Computed values

Within mBEEF, Ga2SiGeO6 (P31m) (at 9 GPa) is found to have a calculated smallest direct gap of 4.361 eV.
Within DFT-r2SCAN, Hf4InC2As (P-6m2) is found to have a formation energy of -1.00 eV/atom.
Zr2HgSn (P4/mmm) was studied in DFT-r2SCAN, where its density equals 9.622 g/cm³, its mean distance to the nearest neighbour equals 3.105 Å, its lattice constant a equals 3.171 Å, its lattice constant c equals 8.611 Å and its mean distance from the Sn site to its 12 nearest neighbours equals 3.134 Å.
Within PET-OMat-S (machine-learned potential), Ag12Bi3Sn (P4/mmm) (remark: without LO-TO splitting) is found to have a highest zone-center phonon of 130 cm-1.
CoPt2Pd (P4/mmm) was studied in OFR2, where its magnetic moment equals 0.73 μB/atom.
Within PET-OMat-S (machine-learned potential), Ge5S2Se2Te (C2/m) is found to have a volume of 23.0 Å³/atom.
Within DFT-HSE06, TiIrCu4 (F-43m) (-1.2% biaxial strain in the (001) plane) is found to have a calculated band gap of 0.00 eV.
LiCdInSe3 (Cm) was studied in rSCAN (remark: doubtful), where its hole mass (harmonic mean over directions) equals 0.456 m_e.
AsS2 (P63/mmc) was studied in MS0 (remark: doubtful: it includes the strain energy of another functional's geometry), where its formation energy equals 0.41 eV/atom.
Within PET-OMat-S (machine-learned potential), BaIrRhP2 (I-4m2) is found to have a bulk modulus of 87 GPa.
NaBe4As2P (C2/m) was studied in DFT-HSE06, where its calculated band gap equals 0.67 eV.
BaCr2O5 (Pmmn) (+1.5% uniaxial strain along [001]) was studied in HISS, where its magnetic moment equals 0.00 μB/atom.